crystal  symmetry  case  functional  calculated band gap E$_{g}$ [eV]
IrNi$_{3}$Ta$_{2}$  R-3m  in the unit cell of Ta$_{2}$CoNi$_{3}$  DFT (LDA)  0.00